crystal & symmetry & functional & result & experiment \\
\hline
PbBiO(AsO4) & C2/m & r2SCAN & electron effective mass 0.47 m_0 & - \\
Sr2PdAgIn4 & Amm2 & r2SCAN & elastic stiffness C44 19.5 GPa; elastic stiffness C55 19.3 GPa; elastic stiffness C66 45.2 GPa & - \\
Rb2U3PuO12 & R-3m & r2SCAN+U & magnetic moment at the Pu site 3.54 Bohr magnetons & - \\
MAX-phase GaNV2 & - & r2SCAN & mean Bader charge on vanadium atoms 1.18 e; mean Bader charge on gallium atoms -0.64 e; mean Bader charge on nitrogen atoms -1.71 e & - \\
AuRhS2 & #15 & r2SCAN & E(VB) − E(VB−1) 0.53 eV & - \\
NiSn7Y3 & #38 & r2SCAN & formation energy from the elements -0.5 eV per atom & - \\
MgRh2Zr & #123 & r2SCAN & imaginary part of the dielectric constant due to interband transitions at 3 eV 11; imaginary part of the dielectric constant due to interband transitions at 5 eV 13 & - \\
In6O12Pu & #148 & r2SCAN+U & average Bader volume of In 12.0 Å^3; average Bader volume of Pu 13.8 Å^3; average Bader volume of O 13.1 Å^3 & - \\
Y2VO5 & P212121 & r2SCAN+U & ∂E_g/∂p -6.5 meV/GPa; calculated band-gap deformation potential dE_g/d ln V 1.00 eV; calculated direct-gap volume deformation potential a_V 0.68 eV; logarithmic volume derivative of the magnetic moment 0.16; hydrostatic bulk modulus 155 GPa & - \\
BiMgTaO5 & Pbca & r2SCAN+SOC & spin splitting of the valence band 0.00 meV; spin-splitting parameter α of the valence band 0.00 eV Å; magnitude of the conduction-band spin splitting 0.00 meV; CB spin-splitting coefficient α 0.00 eV Å & - \\
CaCu2Zn10 & Fmmm & r2SCAN & unscreened Drude plasma frequency ħω_p 5.99 eV; lowest bare plasma energy over all polarisations 5.64 eV; energy of the lowest plasmon mode 11.92 eV; quasi-static Q_LSPR (−ε_1/ε_2) at 633 nm 0.75; solar absorptance α_s (opaque) 24 %; T_vis of a 10 nm film 19 % & - \\
Ag3YZn8 & #156 & r2SCAN & principal EFG component V_zz at the Y site -2.90 ×10²¹ V/m²; EFG asymmetry (Y) 0.00 & - \\
Ga5Mg6Zn & #65 & r2SCAN & plasma energy ħω_p 8.71 eV; Fermi velocity v_F (rms) 12.8 ×10⁵ m/s; bulk resistivity × electron mean free path 8.78 ×10⁻¹⁶ Ω m²; minimum unscreened plasma frequency 8.40 eV; maximum plasma energy ħω_p 8.95 eV; product of bulk resistivity and mean free path (ρ_0λ) along the optimal axis 8.51 ×10⁻¹⁶ Ω m² & - \\
Na4Ce2Cl9 & P-3c1 & r2SCAN+U & mean Bader charge on sodium atoms 0.89 e; mean Bader charge on cerium atoms 1.87 e; mean Bader charge on chlorine atoms -0.81 e & - \\
AlNi8Si2 & #71 & r2SCAN & principal EFG component V_zz at the Al site -0.16 ×10²¹ V/m²; EFG asymmetry (Al) 0.49; abs(C_Q) for Al 0.576 MHz; highest Al NQR frequency 0.166 MHz; principal EFG component V_zz at the Si site -1.23 ×10²¹ V/m²; EFG asymmetry (Si) 0.74 & - \\
SbSc2Se & #59 & r2SCAN & Sc 3d PDOS at E_F (states/eV/Sc atom) 0.76; Sb 5s PDOS at E_F (states/eV/Sb atom) 0.001; Sb 5p PDOS at E_F (states/eV/Sb atom) 0.074; Se 4p PDOS at E_F (states/eV/Se atom) 0.041 & - \\
AlGa2Pd2 & #164 & r2SCAN & bulk modulus 133 GPa & - \\
BaSrIrO4 & I4mm & r2SCAN & avg. spin mag. moment per Ir (own + induced) 0.93 Bohr magnetons & - \\
C3MoTi2 & #62 & r2SCAN & elastic stiffness C11 550 GPa; elastic stiffness C12 139 GPa; elastic stiffness C13 157 GPa; elastic stiffness C22 622 GPa; elastic stiffness C23 133 GPa; elastic stiffness C33 541 GPa & - \\
CrMgO3 & #62 & r2SCAN+U shifted to the HSE06 gap & zero-frequency electronic refractive index 3.01; ε_∞ 9.04; n at 589 nm 3.46; long-wavelength refractive-index anisotropy 0.461; 589 nm birefringence 1.390; absorption threshold for vertical transitions at α = 1 μm⁻¹ 1.82 eV & - \\
lithium holmium tetraphosphate & #15 & r2SCAN & elastic stiffness C46 4.3 GPa & - \\
NiCO3 & Pna21 & r2SCAN+U & formation energy from the elements -1.4 eV per atom & NiCO3 (R-3c): formation enthalpy -680 kJ/mol (298 K) \\
MgNiZn3 & #1 & r2SCAN & plasma energy ħω_p 4.71 eV; Fermi velocity v_F (rms) 6.62 ×10⁵ m/s; bulk resistivity × electron mean free path 15.7 ×10⁻¹⁶ Ω m²; minimum unscreened plasma frequency 3.91 eV; maximum plasma energy ħω_p 5.42 eV; product of bulk resistivity and mean free path (ρ_0λ) along the optimal axis 12.7 ×10⁻¹⁶ Ω m² & - \\
Sr2FeO3Cl & P4/nmm & r2SCAN+U & m_e* in the ab plane 20 m_0 & - \\